DFT results

r²SCAN+D3(BJ)-ATM gives Y₂Pt (Pnma, no. 62) (remark: doubtful: it includes the strain energy of another functional's geometry) a formation energy of -1.02 eV/atom.
r²SCAN+rVV10 predicts that ordered Hf₀.₅Ti₂.₅CN₂ (Pmm2, no. 25) has a density of states within about 0.4 eV of the Fermi level of 0.345 states/eV per atom.
HSE06 predicts that a HoAsO₄(110) slab (I4₁/amd, no. 141) (film thickness 5.0 Å) has an ionization energy of 8.80 eV.
HSE06+D3(BJ) predicts that CuAgBiF₈ (Cm, no. 8) has a net magnetic moment of 0.09 μB/atom.